compound; space group; system; method; remark; result
[Rh(C6H5N3)(OH)(H2O)4]2+ (solvent: water); -; "octahedral, singlet, ligand bound by 1 ring N, protonated at ring N; ligand, in any protonation state: benzotriazole"; B3LYP-D4/C-PCM with no outer waters; -; "rhodium–ring nitrogen bond length 1.997 Å; length of the Rh–O(H) bond 1.966 Å; shortest Rh–O(aqua) bond length 2.051 Å; length of the longest rhodium–water bond 2.131 Å"
YCl3 + HN(CH3)2 → Y(N(CH3)2)Cl2 + HCl (protonolysis, gas phase); -; -; collision-limit rate theory on PBE0-D3(BJ)//ωB97X-D3(BJ); "the same calculation in ωB97M-V missed its lab check on rates; no saddle was found, and the real rate may be far lower; the pair may be trapped as a complex"; "decadic logarithm of an upper limit on the reaction rate constant in cm³ per molecule per second at 100 °C in the high-pressure limit -24.9; decadic logarithm of an upper limit on the reaction rate constant in cm³ per molecule per second at 200 °C in the high-pressure limit -21.8; decadic logarithm of an upper limit on the reaction rate constant in cm³ per molecule per second at 300 °C in the high-pressure limit -19.7; decadic logarithm of an upper limit on the reaction rate constant in cm³ per molecule per second at 400 °C in the high-pressure limit -18.3"
adatom of Zr on free-standing monolayer ZrNCl (β); -; -; r2SCAN+rVV10; "depends on the cell's size; a carrier spreads over the cell; the same atoms are lower as another defect; such values missed their lab check"; "(+2/+1) charge transition level above the VBM 1.29 eV; (+2/+1) charge transition level below the CBM 0.90 eV; (+2/+1) charge transition level relative to the vacuum level -5.66 eV"
bare molybdenum (110) substrate; -; loss peak (mostly the antisymmetric stretch of H bonded to Mo and Si) in the infrared difference spectrum (after less before, reacting groups only, field normal to the surface, 20 cm-1 line width) of the step SiH3* → SiH2* + H* (earlier: SiH4 dissociates at its bond to H), A_cell = 1.1 nm²; r2SCAN+rVV10; "not checked against measurements; the product may have lower forms"; magnitude of the negative IR difference peak per cell, as the intensity of one line of equal height 2.1 km/mol
zinc-blende GaSb; F-43m; vacancy of Sb, charge -1; r²SCAN; metastable, as the same atoms form a lower defect; "average Bader charge of 3 Ga atoms 2.1 Å from the defect center 0.25 e; Bader charge of one Ga atom 2.2 Å from the defect center 0.24 e; average Bader charge of 4 Sb atoms 4.0 Å from the defect center -0.30 e; average Bader charge of 8 Sb atoms 4.3 Å from the defect center -0.33 e; average Bader charge of 4 Ga atoms 5.2 Å from the defect center 0.29 e"
substitutional Ga on an Al site near the amorphous Al2O3/amorphous In3GaZn2O8 interface; -; interface 1, depth 0.3 Å into a-In3GaZn2O8, 5 oxygen neighbors; HISS; "one site in one model; shallow levels aren't counted"; equilibrium charge state over the entire bandgap of amorphous In3GaZn2O8 0.00 e
bare W(110) slab; -; "F atom (in F4W; bonded to W, and to W of the surface; F-W 1.98 Å, F-surface W 2.27 Å; one of 2 alike) of the adsorbed product of the step WF5* → WF4* + F* (earlier: WF6 dissociates at its bond to F), at a coverage of 0.88/nm²"; RPBE ΔSCF on r2SCAN+rVV10 geometries; "not checked against measurements; the product may have lower forms"; BE(F 1s) + Φ(adsorbate-free surface) − BE(F 1s, F bonded to W in WF6 gas) -3.59 eV
alpha-quartz SiO2; P3221; B on Si's site next to interstitial Na, charge +1, spin 1/2, about C1 symmetry; HSE06; not fully relaxed; "spin population summed over all B atoms 0.00 electrons; spin population summed over all Na atoms 0.00 electrons; spin population summed over all O atoms 1.01 electrons; spin population summed over all Si atoms -0.01 electrons"
deprotonation of [Mn(C4H4O6)(H2O)3] to [Mn(C4H3O6)(H2O)3]⁻ and H⁺ in aqueous solution; -; ligand, in any protonation state: L-tartrate; ωB97M-V/C-PCM//B3LYP-D4 with no outer waters and a literature proton hydration energy; the same calculation in ωB97M-V/SMD missed its lab check; acid dissociation constant (pKa) at 25 °C 13.0
Hf(NH3)Cl3(ad) → Hf(HCl)(NH2)Cl2(ad) on HfN(100) (Hf/N-terminated); -; -; harmonic transition-state theory on optB88-vdW//rev-vdW-DF2; the same calculation in rev-vdW-DF2 missed its lab check on barriers; "log10 k_fwd (s⁻¹) at 200 °C -3.8; log10 k_fwd (s⁻¹) at 300 °C -0.9; log10 k_fwd (s⁻¹) at 400 °C 1.2; common logarithm of the rate constant of the back reaction in s⁻¹ at 300 °C 12.0"
wurtzite ZnO; P63mc; Ag on Zn's site next to a vacancy of Zn, net spin 1 μB at charge -2 and 0 μB at charge -3; r²SCAN; "the pair isn't bound at some charges; one charge would lose its carrier to a band; this method missed its lab check"; "(−2/−3) charge transition level above the VBM 1.61 eV; (−2/−3) charge transition level below the CBM -0.35 eV"
CH3CH(CH3)OH* → CH3CH(CH2)OH* + H* on Ru(0001) precovered with 0.6 cymene nm⁻²; -; 1.59 nm² cell, cymene: p-cymene; RPBE//rev-vdW-DF2; any barrier to entering the layer is left out; TS energy vs. gas-phase reactant 1.10 eV
bare monoclinic ZrO2(-111); -; Cl atom (bonded to 2 Zr of the surface) of reacted SiMe2Cl2 (split into C2H6ClSi (on O and Zr) and Cl (on Zr)), coverage 0.75 per nm²; r2SCAN on r2SCAN+rVV10 geometries; other products may be lower; "ground-state partial charge on Cl from Bader analysis -0.73 e; Bader atomic charge q(Cl) in the core-hole final state, hole charge counted 0.00 e; change in adsorbate Bader electron population from the ground state to the core-hole state (overestimates electron transfer) 0.23"
organosilicate glass (SiCOH) with one methyl group to three Si (modelled as Si30C10O55H30); -; reaction Si-O + H2S → Si-SH + H-O of one molecule with one Si-O bond, at one 1.6 Å bond picked as typical, with the attacked Si bonded to 4 O, and the leaving O to 2 Si at an angle of 145° to the bond; transition-state theory on r2SCAN+rVV10; "not checked against measurements; the glass is a bond-switching model; may be several orders of magnitude too high; no tunnelling or back reaction"; "log10 of the first-order rate constant in s⁻¹ at 25 °C for a molecule adjacent to the bond -35.4; log₁₀ k_eff (effective rate per bond in s⁻¹, equilibrium with 1 bar gas, 25 °C) -37.7"
2H-MoTe2 (P63/mmc) with N on 2.08% of the Te sites (5.4×10²⁰ cm⁻³); -; bulk layered crystal, periodic array of neutral dopants, at the undoped r2SCAN+rVV10 lattice, no spin-orbit coupling; LAK on r2SCAN+rVV10 geometries; "not checked against measurements; its carriers are neither clearly free nor bound"; "energy of the conduction valley at K relative to the band edge in the undoped host 0.172 eV; change on doping in the energy of the conduction valley at K relative to the band edge -0.112 eV; depth of the K valence valley below the VBM, undoped host 0.025 eV"
amorphous form of Ga2O3; -; "Ga atom (bonded to 5 O; 3.83 Å from the defect) at an O vacancy (charge 0; the missing O was bonded to 3 Ga; nearest metals Ga at 1.4 Å, Ga at 1.8 Å, Ga at 2.2 Å, Ga at 2.8 Å and Ga at 3.0 Å)"; LAK on r2SCAN geometries; "such values missed their lab check; a learned potential made the glass; the sign means little, as η is near 1"; C_Q(⁷¹Ga) 22.5 MHz
amorphous In-Ga-Zn oxide (In:Ga:Zn = 1:1:2); -; Zn atom (bonded to 5 O at 1.92 to 2.33 Å), defect-free, quenched sample 8; r2SCAN with semicore states; "such values missed their lab check; a learned potential made the glass"; ⁶⁷Zn quadrupolar coupling constant C_Q 23.5 MHz
a-SiO2 on a-InGaZnO4; -; "Si atom (bonded to 4 O at 1.58 to 1.68 Å; 3.3 Å from the defect's centre; 0.3 Å into the amorphous SiO2 from the interface) at an O vacancy (charge +2; 3.2 Å into the amorphous SiO2 from the interface) in a stack"; HSE06 ΔSCF; "atoms' shifts narrowly missed their lab check; one small model of the interface; includes a wider rearrangement of the stack; atoms move off their sites; the frozen core made Si's shifts 12% too large in test molecules"; Si 2p CLS vs. mean BE inside defect-free a-SiO2 0.05 eV
HfZrO4; Pc; W on Hf's site next to Y on Hf's site, an ordered alloy, in its lowest form at each charge; DD-r2SCAN; not checked against measurements; "relaxation volume for q = -1, EF at the VBM 5.1 Å3; relaxation volume ΔV_rel of the -1 charge state, Fermi energy at the conduction band edge 2.9 Å3"
rhombohedral barium titanate; R3m; Rh substituting for Ti, chemical potentials referenced to the elemental phases; HSE06; "a hybrid suits this metal reservoir poorly; not checked against measurements"; "defect formation energy at the valence band maximum (q = -2) 12.67 eV; defect formation energy at the valence band maximum (q = -3) 16.22 eV"
Sr,W-codoped polar orthorhombic HfO2 (Pca2₁) with 3.12% Sr and 3.12% W on the cation sites; -; unstressed, disorder represented by a single Hf30SrWO64 quasirandom cell; HSE06; not checked against measurements; "unit-cell parameter a 5.265 Å; b-axis lattice parameter 5.048 Å; lattice parameter c 5.079 Å"
Al(N(CH3)2)(acac) adsorbed on Al/Ru-terminated RuAl(110); -; acac: acetylacetonate; rev-vdW-DF2; this method missed its lab check; formation energy referenced to solid Al and gas-phase CH4, H2O, NH3 and H2 2.73 eV
RhSi; Pnma; added Re atom, having taken the site of one Rh, which it pushed off; r²SCAN; -; "Bader charge on Re -0.42 e; Re site moment, m(Re) 0 μ_B; relaxation volume ΔV_rel 21.4 Å3; shortest Re-Si interatomic distance 2.42 Å; shortest Re-Rh interatomic distance 2.63 Å"
amorphous indium gallium zinc oxide with an atomic ratio of In:Ga:Zn = 1:3:2; -; O atom (bonded to 1 In, 1 Ga and 2 Zn at 1.88 to 2.13 Å), defect-free quenched configuration #6; LAK on r2SCAN geometries; "such values missed their lab check; a learned potential made the glass"; ¹⁷O C_Q 1.76 MHz